TPSS gives ordered In1.5Al0.5BN3 [No. 157] (remark: doubtful: the cell and its end members may not have kept one structure) a ΔH_mix relative to InAlN2 (P3m1) and InBN2 (P3m1) of -3.737 meV per atom.